Computed values

optB88-vdW//rev-vdW-DF2 predicts that Mo(NH)I3* → Mo(HI)NI2* on the Mo/N-terminated β-Mo2N(001) surface (remark: the same calculation in rev-vdW-DF2 missed its lab check; the program warned about an electronic state; only an estimate, as no saddle converged) has an energy barrier for the surface reaction from the adsorbed initial state of 2.58 eV. HISS gives an Al vacancy adjacent to Al-site Mg (V(Al)–Mg(Al)) in w-aluminum nitride (total magnetic moment 2 μB for q = +2 and 1 μB for q = +1, metastable configuration at q = +1) (remark: the same atoms are lower as another defect; one charge is never the lowest (negative U); from an extrapolated curve; such values missed their lab check) an E_rel (q = +2, from the q = +1 geometry) of 0.88 eV and a Huang-Rhys parameter for charge state +2, from the relaxed geometry of charge state +1 of 12.